Calculated properties

| formula | space group | case | method | remark | result | measured |
|---|---|---|---|---|---|---|
| InAlP2, P-4m2 phase, with 3.12% of P replaced by Se (6.8 × 10^20 cm^-3) | - | ordered alloy, neutral dopants in a periodic supercell, undoped r2SCAN lattice parameters, without SOC | DFT (r2SCAN) | the same calculation in HSE06 missed its lab check; the sampled k-points may miss some valleys | Fermi level above the valence band edge 2.179 eV; optical effective mass of the electrons 0.429 m_e; unscreened plasma energy 1.48 eV | - |
| Al2Sc | Fd-3m | free-standing [110] nanowire (d = 1.19 nm), wire stoichiometry Al22Sc11, 33 atoms in the 1D unit cell | RPBE on rescaled r²SCAN geometries | this method missed its lab check on elements' work functions | work function 3.78 eV | - |
| triniobium aluminide | Pm-3n | free-standing [100] nanowire (d = 0.42 nm), wire stoichiometry AlNb3, 4 atoms in the 1D unit cell | PBEsol + non-self-consistent spin-orbit coupling on rescaled r²SCAN geometries | - | computed band gap 0.40 eV | undoped Nb3Al (Pm-3n): band gap 0 eV (a metal, no gap) |
| amorphous In-Ga-Zn oxide (In:Ga:Zn = 3:2:1) | - | O atom (bonded to 1 In and 2 Ga; to 2 In and 2 Ga without the defect; 2.50 Å from the defect) at an O vacancy (charge +2; the missing O was bonded to 3 In; nearest metals In at 2.0 Å, In at 2.3 Å, In at 2.4 Å, Ga at 3.1 Å and Ga at 3.4 Å) | DFT (r2SCAN) | such values missed their lab check; a learned potential made the glass | quadrupole coupling C_Q of ¹⁷O 4.52 MHz; field-gradient asymmetry η 0.41 | - |
| the reaction CH3OH* → CH3* + OH* on Mo(110) precovered with 1.1 PhMe per nm² | - | 1.75 nm² cell | r²SCAN+rVV10//rev-vdW-DF2 | the same calculation in rev-vdW-DF2 missed its lab check on clean surfaces' barriers; the clean surface's cell may differ in width | energy of the transition state less that on the clean surface, both relative to the gas -0.14 eV | - |
| h-boron nitride | - | Be_B-V_N complex, at the measured lattice, charge +1, spin 1/2, about Cs symmetry, nucleus: N with 3 B at 1.38 to 1.48 Å, 1.38 Å from the atom with the most spin, mean of 2 alike, the lower in isotropic coupling's size of 2 such | r²SCAN on HSE06 geometries | this charge is never the stable one; in a test radical the isotropic part was over 25% off the all-electron value | isotropic ¹⁴N hyperfine coupling a 5.56 MHz; axial ¹⁴N hyperfine coupling b (A∥ = a + 2b) 1.65 MHz | - |
| aluminium nitride | - | Ni_Al, charge +1, spin 1, about C3v symmetry, nucleus: Al with 4 N at 1.88 to 1.90 Å, 3.14 Å from the atom with the most spin, mean of 6 alike | r²SCAN on HSE06 geometries | may be spin-contaminated | net spin on the atom (in its Voronoi cell) 0.008 electrons | - |
| Ni_i in amorphous La2O3 | - | defect charge +3, EF at mid-gap, mean over cells (lowest-energy site in each) | r²SCAN+rVV10 on r²SCAN geometries | not checked against measurements; a learned potential made the glass; the glass settled further in some cells | solution energy (against bulk Ni) 1.84 eV; solution energy (against a free Ni atom) -3.01 eV | - |
| amorphous SiCN:H with a hydrogen content of 21 at.% (simulation cell Si46N32C26H28) | - | reaction Si-N + HCl → Si-Cl + H-N of one molecule with one Si-N bond, N bound to 3 Si is displaced from Si with 2 N and 2 C ligands, at a single representative 1.73 Å bond forming Si–N–Si angles of 121° and 122° | rev-vdW-DF2 on r²SCAN+rVV10 geometries | not checked against measurements; the glass is a bond-switching model; this glass's gap and easiest reactions may be those of defects | energy of the molecule beside the bond before it reacts (relative to the free gas and the empty glass) 1.09 eV | - |
| Si–O bond scission in Si(OSiH3)(OH)2-OH, a molecular model of SiO2, via acidic hydrolysis with H3O⁺ in water | - | 3 added explicit waters, c(etchant) = 1 mol/L, along the associative path | B3LYP-D4/C-PCM | this method missed its lab check; probably too high, as the hydronium must stay beside the bond | Gibbs energy rise at 25 °C (between the two points that set ωB97M-V's barrier) 79.0 kJ/mol | - |
| reaction Ti(N(CH3)2)2Cl2* + H* → Ti(N(CH3)2)2Cl* + HCl* on Si/Ti-terminated Ti5Si3(0001) | - | - | rev-vdW-DF2 | this method puts whole depositions too far uphill; the program warned about an electronic state | reaction energy (each species adsorbed separately) 2.30 eV | - |
| titanium(IV) carbide | Fm-3m | interstitial Ga (Ga_i) diffusion | DFT (r2SCAN) | - | Bader charge of Ga (at the transition state) 0.70 e; magnetic moment of Ga (at the transition state) 0 μB; relaxation volume (at the transition state) 21.5 Å³; shortest Ga-C distance (at the transition state) 1.80 Å; shortest Ga-Ti distance (at the transition state) 2.13 Å | - |
| Ti-site co-substituted α-PbO2-type TiO2 (1 La + 1 Sb, 16-f.u. cell) | - | fully optimized lattice, most stable atomic arrangement found | r²SCAN+rVV10 | this method missed its lab check; the rutile cell is partly reconstructed; the rutile cell can't hold a distortion that may lower it; the α-PbO2-type cell is partly reconstructed; these methods wrongly put other TiO2 phases below rutile; the α-PbO2-type cell's phonons weren't tested | energy relative to the rutile phase -62.3 meV per formula unit | - |
| bilayer of MoSSe (Se-Mo-S from the bottom) on MoSSe (S-Mo-Se from the bottom) sliding from AbA BcB to AbA CaC stacking | - | biaxially strained by -2%, stacking written from the bottom layer up, anion sites capitalized | DFT-LDA | the same calculation in r2SCAN+rVV10 missed its lab check | width of a shear domain wall (Frenkel-Kontorova model) 4.15 nm | - |
| Ga3AlP4 | P-43m | Au_Ga, chemically ordered alloy | hybrid DFT (HSE06) | - | emission width at 300 K (hole capture at charge -2) 0.25 eV | - |
| gallium mononitride | - | Mg_Ga-Mn_Ga complex, charge +1, spin 1, about Cs symmetry, nucleus: Ga with 4 N at 1.92 to 2.04 Å, 3.2 Å from the atom with the most spin, mean of 2 alike | PBEsol on HSE06 geometries | - | quadrupole coupling eQVzz/h of ⁶⁹Ga 25.2 MHz; net spin on the atom (in its Voronoi cell) 0.010 electrons | - |
| elemental ruthenium | P63/mmc | brittle cleavage along a (0001) sheet of W solutes occupying Ru lattice sites, Γ_W = 3.95 nm⁻² (1 per 4 primitive 2D cells), cell charge q = 0, cleaved between atomic planes spaced by 2.13 Å | DFT (r2SCAN) | - | traction (at a rigid opening of 0.25 Å) 33.2 GPa; traction (at a rigid opening of 0.45 Å) 40.1 GPa; traction (at a rigid opening of 0.54 Å) 40.6 GPa; traction (at a rigid opening of 0.65 Å) 40.0 GPa; traction (at a rigid opening of 0.9 Å) 35.2 GPa; traction (at a rigid opening of 1.4 Å) 22.3 GPa | - |
| moly disilicide | P6222 | C40, [-12-10](0001) shear, all other σij = 0 | DFT (r2SCAN) | treated as a metal, though r2SCAN gives it a small gap | lowest phonon frequency (of the zone-centre optical modes, negative if imaginary, at 19.8% shear strain) 3.67 THz | - |
| Br-Si(100) surface (2×1, 1 Br on each dimer atom) | - | etch step (*Si)2(*SiBr)SiBr + HF(g) → (*Si)2SiBrF + *SiHBr (HF breaking the Si-Si dimer bond), 1.18 nm² surface cell | HSE06-D3(BJ)//r²SCAN+rVV10 with a ωB97M-V cluster correction | r2SCAN+rVV10 missed its lab check on barriers | activation barrier (from the adsorbed state) 2.04 eV; transition-state energy (relative to the separated reactants) 1.91 eV; reverse barrier 2.22 eV; overall barrier (largest rise from any state to a later one) 2.04 eV | - |
| F-doped amorphous Ga-Zn-O (one F_O, Ga:Zn = 5:1) | - | 3-fold O site, pre-defect bonds to Ga of 1.79/1.88/1.91 Å | DFT (r2SCAN) | a learned potential made the glass; not checked against measurements; one site in one model; it settled at another place or with other bonds | Fermi level, counted upwards from the conduction band minimum, at which the ion takes two electrons and parts into a neutral O vacancy and a distant ion (charge +1) -0.28 eV | - |
| the sublimation In2(CH2SiMe3)4(dmae)2(s) → In2(CH2SiMe3)4(dmae)2(g) (CH2SiMe3 has SMILES C[Si](C)(C)[CH2-]) | - | molecular crystal, space group C2/c, 2 formula units per primitive cell | PBE0-D4//rev-vdW-DF2 | the same calculation in rev-vdW-DF2 missed its lab check on differences between like compounds | static sublimation energy (no vibrations) 144.3 kJ/mol; sublimation enthalpy at 298 K (estimated as the static energy minus 2RT) 139.4 kJ/mol; D4 dispersion part of the static sublimation energy 165.6 kJ/mol | - |
| Cl adlayer on the Rh(100) surface | - | surface cell area 1.16 nm² | r²SCAN+rVV10//rev-vdW-DF2 | - | mean formation energy per adsorbate (10.3 per nm², against Cl2(g)) -2.07 eV; mean formation energy per adsorbate (13.8 per nm², against Cl2(g)) -1.25 eV | - |
| monoclinic hafnium dioxide | - | Si_Hf-Ta_Hf complex, charge 0, spin 1/2, about C1 symmetry, nucleus: O with 1 Si at 1.67 Å and 2 Hf at 2.11 to 2.17 Å, 1.67 Å from the atom with the most spin | hybrid DFT (HSE06) | - | principal ¹⁷O hyperfine value (smallest in size) -41.1 MHz; principal ¹⁷O hyperfine value (middle in size) -41.9 MHz; principal ¹⁷O hyperfine value (largest in size) -69.4 MHz; core-polarization part of the isotropic ¹⁷O hyperfine coupling 6.62 MHz | - |
| XeF2/fluorinated rutile-SnO2(110) (F_t 4.7 nm⁻², F_br 4.7 nm⁻²) | - | non-dissociative adsorption, θ = 0.78 nm⁻² | ωB97M-V//r²SCAN+rVV10 | not checked against measurements; depends on the slab's thickness | adsorption energy (negative if bound) -0.51 eV | - |
| the reaction CH2N* → CH2* + N* on Al-terminated NiAl(100) | - | - | harmonic transition-state theory on optB88-vdW//rev-vdW-DF2 | the same calculation in rev-vdW-DF2 missed its lab check on barriers | log10 of the forward rate constant in s⁻¹ (200 °C) 0.3; log10 of the forward rate constant in s⁻¹ (300 °C) 2.6; log10 of the forward rate constant in s⁻¹ (400 °C) 4.3; log10 of the backward rate constant in s⁻¹ (300 °C, per site at unit coverages) -7.7 | - |
| zinc-blende SiGe | - | Ga_Si-V_Si complex, an ordered alloy, charge 0, spin 1/2, about C1 symmetry, nucleus: Ge with 3 Si at 2.42 to 2.51 Å, 3.71 Å from the atom with the most spin | DD-PBE0 on HSE06 geometries | rough, as it's sensitive to the k-mesh; the isotropic part lacks core polarization | isotropic ⁷³Ge hyperfine coupling a -22.0 MHz; axial ⁷³Ge hyperfine coupling b (A∥ = a + 2b) -1.61 MHz | - |
| amorphous In-Ga-Zn oxide (In:Ga:Zn = 2:3:1) | - | In atom (bonded to 6 O; 3.91 Å from the defect) at interstitial H (charge -1; as a hydroxyl; nearest metals Zn at 2.2 Å, In at 2.4 Å, In at 2.6 Å, In at 2.8 Å and Ga at 3.3 Å) | HSE06 on r²SCAN geometries | such values missed their lab check, which had only other elements; a learned potential made the glass; metals trap two of the electrons, and in HSE06 such forms are almost never as stable as charge +1 | quadrupole coupling C_Q of ¹¹⁵In -163 MHz | - |
| amorphous gallium zinc oxide with an atomic Ga:Zn ratio of 1:5 | - | O atom (bonded to 1 Ga and 2 Zn; 3.69 Å from the defect) at an O vacancy holding one H (charge +1; as H on metal; the missing O was bonded to 5 Zn; nearest metals Zn at 1.9 Å, Zn at 2.3 Å, Zn at 2.3 Å, Zn at 2.4 Å and Zn at 2.7 Å) | DFT (r2SCAN) | such values missed their lab check; a learned potential made the glass | quadrupole coupling C_Q of ¹⁷O 4.46 MHz; field-gradient asymmetry η 0.30 | - |
| near-interfacial V_O defect with one H atom added, a-HfO2 on a-InGaZnO4 | - | a-InGaZnO4 side of interface 1, d = 0.8 Å | hybrid DFT (HSE06) | one site in one model; the passivant doesn't stay bonded at the defect | net spin moment (charge state +2) 1 μB; length of the H atom's shortest bond, to O (charge state +2) 0.977 Å; intrinsic atomic orbital (IAO) charge of the H atom (charge state +2) 0.37 e; largest Hirshfeld spin of one atom, on Ga (charge state +2) 0.34 μB | - |
| gaseous HfCl2(OtBu) | - | name: (tert-butoxo)dichlorohafnium | G0W0@ωB97X-D3(BJ)//ωB97X-D3(BJ) | not checked against measurements | binding energy of occupied level 13 (counted from the highest, with levels of like energy grouped) 19.0 eV; binding energy of occupied level 14 (counted from the highest, with levels of like energy grouped) 22.9 eV; binding energy of occupied level 15 (counted from the highest, with levels of like energy grouped) 24.2 eV; binding energy of occupied level 16 (counted from the highest, with levels of like energy grouped) 24.7 eV; binding energy of occupied level 17 (counted from the highest, with levels of like energy grouped) 24.9 eV; binding energy of occupied level 18 (counted from the highest, with levels of like energy grouped) 30.6 eV | - |
| β-Si3N4(0001) functionalized with NH2 at 6.0/nm² and NH at 6.0/nm² | - | band of the Si-N stretch of NH2 bonded to Si (mixed with the Si-N stretch of NH2 bonded to Hf and Si; 2 modes per cell) at the reacting site before the step N-HfCl2(NH2)* + NH3 → N-HfCl(NH2)2* + HCl (earlier: HfCl4 binds at N-H and loses Cl as HCl, then NH3 replaces the grafted group's Cl with NH2, releasing HCl), cell area 1.5 nm² | r²SCAN+rVV10 | such values missed their lab check in r2SCAN+rVV10; less sure, as it couples to atoms that were held | harmonic wavenumber (intensity-weighted mean) 815 cm-1; harmonic wavenumber with D in place of H 788 cm-1 | - |
| m-zirconium oxide | - | Au_Zr, net spin moment: 1 μB for charge -2, 0 μB for charge -3, metastable defect configuration for charge -3 | DD-r²SCAN | the host also self-traps holes; from an extrapolated curve; such barriers missed their lab check, and real ones can be far lower | classical capture barrier from the configuration-coordinate curves (hole capture at charge -3) 1.86 eV | - |